Calculated properties

crystal & symmetry & theory & volume [Å³/atom] \\
\hline
Ag3BS4 & Pmn21 & r²SCAN & 19.2 \\
MnFe$_{14}$Ga & Cmmm, no. 65 & r²SCAN & 12.0 \\
ScMg$_{2}$Zn$_{6}$ & P6/mmm, no. 191 & r²SCAN & 16.7 \\
Cu$_{6}$Au$_{5}$Sb & Immm, no. 71 & r²SCAN & 15.0 \\
Ag$_{2}$Te$_{2}$S$_{5}$ & Ima2, no. 46 & r2SCAN+rVV10 & 24.6 \\
HfMnP & Pnma, no. 62 & r²SCAN & 14.3 \\
Na$_{3}$Bi$_{2}$NpSe$_{6}$ & C2/m, no. 12 & r2SCAN+rVV10 & 26.5 \\
KNa$_{2}$Ag$_{2}$Br$_{5}$ & C2/m, no. 12 & r2SCAN+rVV10 & 26.3 \\
BiZr4Te3 & Pmmn & r2SCAN+rVV10 & 25.7 \\
PbCr$_{3}$S$_{5}$ & C2/m, no. 12 & r²SCAN & 19.4 \\
HfRhIrIn & I-4m2 & r²SCAN & 16.8 \\
CaCu$_{4}$P$_{3}$ & P4/mmm, no. 123 & r²SCAN & 14.7 \\
Sr$_{2}$InGa & P4/mmm, no. 123 & r²SCAN & 31.8 \\
Na$_{4}$PdTi$_{3}$S$_{8}$ & Pm, no. 6 & r²SCAN & 18.5 \\
CsLi$_{6}$TaO$_{6}$ & R$\bar{3}$m, no. 166 & r²SCAN & 10.5 \\
C$_{18}$H$_{14}$BrN$_{3}$O$_{2}$S & P$\bar{1}$, no. 2 & r2SCAN+rVV10 & 10.7 \\